Relaxed structures from a DFT study of Zr on Si's site next to interstitial F in SiO2 (P3221)

They can include metastable forms, forms that only their symmetry keeps from distorting, and reference structures, such as a clean host or a free molecule. Many lattices were held, and may come from another functional. Learned potentials proposed many of the starting structures, and made any amorphous part.

A supercell with the defect (1 F, 96 O, 47 Si and 1 Zr atoms, net moment 1 μB), relaxed in HSE06:
145
Lattice="-12.2981 4.2602 0 -2.4596 -12.7805 0 7.3788 4.2602 10.8321" pbc="T T T"
Si -8.548 -6.251 0.016
Si -10.966 -1.982 0.011
Si -1.188 -2.031 0
Si -8.555 2.288 0.034
Si -13.493 -6.152 0.08
O -4.652 -10.304 0.649
O -2.144 -6.077 0.644
O -9.513 -1.675 0.625
O -12.025 2.444 0.639
O -7.104 -6.024 0.689
O -12.018 -5.923 0.672
O -4.633 -1.809 0.676
O -7.093 2.513 0.67
O -4.631 -6.758 1.114
O -7.096 -2.515 1.134
O -4.639 1.702 1.128
O -2.178 -10.947 1.243
O -9.578 -6.743 1.155
O -11.92 -2.568 1.162
O -2.171 -2.503 1.192
O -9.559 1.767 1.186
Si -3.662 -10.766 1.833
Si -1.093 -6.595 1.761
Si -11.027 -6.493 1.806
Si -6.062 -6.529 1.811
Si -3.622 -2.272 1.843
Si -8.543 -2.244 1.783
Si -11.024 1.987 1.816
Si -6.077 1.968 1.797
O -1.512 -8.069 2.283
O -11.563 -7.882 2.418
O -9.127 -3.619 2.383
O -6.601 0.587 2.434
O -6.563 -7.912 2.473
O -4.085 -3.65 2.541
O 0.777 -3.647 2.491
O -1.699 0.646 2.511
O -1.026 -5.493 2.949
O -3.597 -9.611 2.962
O -10.969 -5.395 2.983
O -5.957 -5.417 2.974
O -8.46 -1.165 2.977
O -3.583 -1.119 2.969
O 1.326 -1.127 2.954
O -5.964 3.07 2.965
Si -2.507 -8.539 3.456
Si -7.536 -8.534 3.603
Si -0.152 -4.314 3.629
Si -10.034 -4.23 3.57
Si -7.522 -0.021 3.61
Si -2.642 -0.006 3.65
Si -10.017 4.264 3.588
Si -5.042 -4.294 3.668
O -3.281 -7.176 3.846
O -8.541 -7.408 4.169
O -5.98 -3.167 4.323
O -1.127 -3.204 4.282
O -10.946 -3.096 4.253
O -8.44 1.132 4.252
O -3.578 1.127 4.312
O 1.36 1.145 4.255
O -1.672 -9.116 4.709
O -9.081 -4.855 4.7
O -9.062 3.632 4.725
O 0.788 -4.889 4.811
O -1.717 -0.684 4.782
O -6.583 -0.647 4.76
O -4.168 3.65 4.806
O -4.14 -4.951 4.861
Si -3.344 -6.309 5.197
Si -8.561 -6.25 5.3
Si 1.347 -6.262 5.439
Si -1.196 -2.064 5.431
Si -6.057 -2.005 5.442
Si -8.545 2.263 5.396
Si 1.31 2.292 5.385
Si -3.665 2.258 5.46
O -7.063 -6.008 5.819
O -1.907 -6.09 5.861
O -4.278 -7.417 6.034
O -9.472 -1.769 6.033
O 2.767 2.522 6.027
O 0.257 -1.794 6.071
O -4.599 -1.728 6.06
O -7.112 2.521 6.085
O -2.208 2.491 6.1
O 2.733 -2.5 6.536
O -7.061 6.054 6.515
O -2.193 -2.554 6.605
O -7.041 -2.483 6.627
O -4.675 1.78 6.622
O 0.299 1.844 6.552
O 0.423 -6.772 6.665
Zr -5.879 -6.591 7.217
Si -1.077 -6.507 7.198
Si -8.515 -2.272 7.235
Si 1.299 -2.249 7.216
Si 3.784 2.013 7.177
Si -1.143 2.053 7.227
Si -3.632 -2.216 7.257
Si -6.144 1.964 7.252
F -3.914 -5.981 7.444
O -6.657 0.542 7.811
O 3.273 0.63 7.828
O -1.652 -7.842 7.885
O -9.034 -3.664 7.852
O 0.82 -3.618 7.907
O -1.571 0.658 7.901
O -4.229 4.606 7.922
O -4.236 -3.504 7.986
O -1.097 -5.334 8.302
O 3.796 -5.439 8.425
O 1.4 -1.111 8.355
O -3.506 -1.043 8.351
O 3.844 3.115 8.352
O -1.078 3.198 8.364
O -6.151 2.981 8.513
O -6.163 -5.266 8.589
Si 2.321 -8.536 9.009
Si -0.157 -4.243 9.023
Si -7.576 -0.005 9.023
Si 2.348 0.017 9.002
Si -2.552 0.052 9.026
Si -0.123 4.304 9.043
Si -5.203 4.141 9.11
Si -5.135 -4.167 9.152
O 1.381 -7.395 9.644
O 3.796 -3.092 9.62
O -3.477 1.219 9.636
O 1.404 1.151 9.648
O -1.085 -3.106 9.684
O -6.094 5.359 9.675
O -1.086 5.403 9.726
O -6.055 -3.02 9.783
O 0.739 -4.914 10.185
O -1.664 -0.601 10.204
O 3.282 -0.599 10.172
O -6.65 -0.535 10.234
O 0.811 3.642 10.18
O 5.683 3.614 10.19
O -4.152 -4.835 10.254
O -4.261 3.635 10.315
Si 1.283 -6.291 10.813
Si 3.775 -1.998 10.808
Si 1.306 2.25 10.824
